Compound  Space group  Case  Theory  Remark  Result
amorphous In-Ga-Zn oxide (In:Ga:Zn = 1:3:6)  -  O atom (bonded to 1 In and 3 Zn; 3.77 Å from the defect) at interstitial H (charge +1; as a hydroxyl; nearest metals Zn at 2.3 Å, Zn at 2.4 Å, Zn at 2.5 Å, Ga at 2.8 Å and Zn at 2.8 Å)  LAK on r2SCAN geometries  such values missed their lab check; a learned potential made the glass  ¹⁷O C_Q 4.41 MHz
amorphous GaZnO_x (Ga/Zn = 5/1)  -  Ga atom (bonded to 4 O at 1.77 to 1.93 Å), quenched, defect-free, sample ID 3  r2SCAN with semicore states  such values missed their lab check; a learned potential made the glass  ⁷¹Ga quadrupole coupling constant (C_Q) -35.8 MHz
2H-aluminium nitride  -  O$_{N}$-Zr$_{Al}$ associate, charge 0, spin 1, about Cs symmetry, nucleus: O with 3 Al at 1.82 to 1.97 Å and 1 Zr at 2.21 Å, part of the defect, 2.21 Å from the atom with the most spin  PBEsol on HSE06 geometries  the ground state is unsure  isotropic hyperfine interaction with the oxygen-17 nucleus -16.9 MHz; ¹⁷O dipolar hyperfine coupling T (A∥ = a$_{iso}$ + 2T) -3.63 MHz; electric quadrupole interaction constant eQV_zz/h of O-17 1.54 MHz; Voronoi atomic spin population ρ 0.117 electrons
cubic scandium sesquioxide  -  V$_{Sc}$, Sc sublattice position coordinated by 6 O atoms, mean separation 2.12 Å, total spin magnetization 0 μB (charge state -1), 1 μB (charge state -2), metastable state of the -2 defect  DD-r2SCAN  one charge is never the lowest (negative U); a lower electronic state was found; one vibration describes it poorly; such values missed their lab check  Huang–Rhys factor S for relaxation in charge state -1 from the geometry of charge state -2 26; effective vibrational quantum ħΩ at charge -1 along the generalized coordinate Q between charge states -1 and -2 111 meV; Huang–Rhys factor S for relaxation in charge state -2 from the geometry of charge state -1 91; effective vibrational quantum ħΩ at charge -2 along the generalized coordinate Q between charge states -1 and -2 46 meV
bimolecular gas-phase exchange AlH(C$_2$H$_5$)$_2$ + SiH$_4$ → AlH$_2$(C$_2$H$_5$) + SiH$_3$CH$_2$CH$_3$  -  -  transition-state theory with Eckart tunneling on r2SCAN-D4//ωB97X-D3(BJ)  not checked against measurements  log₁₀ of the rate coefficient in cm³ molecule⁻¹ s⁻¹ at 100 °C in the high-pressure limit -25.1; log₁₀ of the rate coefficient in cm³ molecule⁻¹ s⁻¹ at 200 °C in the high-pressure limit -22.8; log₁₀ of the rate coefficient in cm³ molecule⁻¹ s⁻¹ at 300 °C in the high-pressure limit -21.2; log₁₀ of the rate coefficient in cm³ molecule⁻¹ s⁻¹ at 400 °C in the high-pressure limit -20.1
initially bare GaAs(110), after adsorbing 8.9 F per nm²  -  reaction HF(g) → F(surface) + 1/2 H2(g), 1.35 nm² cell  r2SCAN+rVV10  this method missed its lab check on metals; a rebuilt layer, which a real surface needn't reach  integral reaction energy at this coverage, averaged from zero coverage -0.74 eV
O interstitial at the a-SiO$_2$/a-InGaZnO$_4$ interface, structural model 2  -  within the a-InGaZnO$_4$ film, 4.0 Å away from interface no. 2, (2 In, 1 Zn)-coordinated at net charge +2, (2 In, 1 Zn)-coordinated at net charge -2  hybrid DFT (HSE06)  one site in one model; a metastable level; the defect moves or rebonds away from this site; not converged with the cell's size; its depth differs with its charge; this method missed its lab check; includes rebonding  optical (vertical) transition level ε$_{opt}$(-1→-2) with respect to the valence band maximum of amorphous InGaZnO$_4$ 3.47 eV; E$_{rel}$ (q: -1 → -2, after the vertical transition) 1.99 eV; configuration-coordinate difference ΔQ between the -1 and -2 charge states 14.5 amu^½ Å
Ti$_2$AlC (titanium aluminum carbide)  P6$_3$/mmc  (11$\bar{2}$0) face, MAX-phase structure, 12.2 Å slab, relaxed in the 1×1 cell, cut between atomic planes 1.53 Å apart, with Ti, Al and C outermost on both sides, for the Ti atom 1.51 Å below the outermost atom  DFT (r2SCAN)  may depend on the slab's thickness; r2SCAN probably overstates the clean faces' magnetism  out-of-plane displacement Δz from the bulk site (positive outward) -0.01 Å; lateral displacement relative to the bulk-terminated position 0.01 Å; net Bader charge 1.40 e; closest Ti-C contact 2.063 Å; local magnetic moment 0.00 Bohr magnetons
amorphous InGaZnO_x (In/Ga/Zn molar ratio 3/2/1)  -  H atom (neighbours Zn at 1.74 Å (which has 4 O), In at 1.94 Å (4 O); nearest O at 2.72 and 2.81 Å) at an O vacancy holding one H (charge 0; as H on metal; the missing O was bonded to 2 In, 1 Ga and 1 Zn; nearest metals Zn at 1.9 Å, Ga at 2.0 Å, In at 2.5 Å, In at 3.0 Å and In at 3.6 Å)  LAK on r2SCAN geometries  not checked against measurements; a learned potential made the glass; it may ionize in a larger cell; this form is never the stable one in HSE06  A$_{iso}$(¹H) 89 MHz; A$_{min}$(¹H) (hyperfine principal value of smallest magnitude) 84.0 MHz; second-strongest principal hyperfine coupling to the hydrogen-1 nucleus 85.0 MHz; ¹H HFCC (largest-magnitude principal component) 97.0 MHz
Ge(001)-(2×1) slab with the remaining surface sites passivated by hydrogen  -  band of the scissor of BH2 bonded to two Ge (one mode per cell) at the reacting site after the step B2H6(g) → BH3* + BH3(g) (at the two atoms of one dimer (bare Ge and bare Ge)), 2.6 nm² surface cell  r2SCAN+rVV10  not checked against measurements; the product may have lower forms  infrared intensity per cell for polarization perpendicular to the surface 28 km/mol
beta-Ga2O3  C2/m  Se on O's site, on the O site with 4 Ga neighbours at a mean 2.01 Å, net spin 1 μB at charge +5 and 0 μB at charge +4  DFT (r2SCAN)  it has rearranged away from the named sites; one charge is never the lowest (negative U); an unsure charge correction; one charge would lose its carrier to a band; such values missed their lab check  effective vibrational quantum ħΩ at charge +5 along the generalized coordinate Q between charge states +5 and +4 28 meV; ΔE$_{rel}$ at q = +4, initial geometry q = +5 1.33 eV; Huang–Rhys factor S for relaxation in charge state +4 from the geometry of charge state +5 37; effective vibrational quantum ħΩ at charge +4 along the generalized coordinate Q between charge states +5 and +4 31 meV; free-to-bound emission linewidth at 0 K (electron capture in charge state +5) 0.57 eV
amorphous InZnO_x (In/Zn = 1/3)  -  O atom (bonded to 4 Zn; 2.79 Å from the defect) at interstitial H (charge -1; as H on metal; nearest metals Zn at 1.6 Å, Zn at 1.7 Å, Zn at 2.0 Å, Zn at 2.6 Å and Zn at 3.4 Å)  LAK on r2SCAN geometries  such values missed their lab check; a learned potential made the glass; usually not the lowest form at this charge  ¹⁷O C_Q 2.31 MHz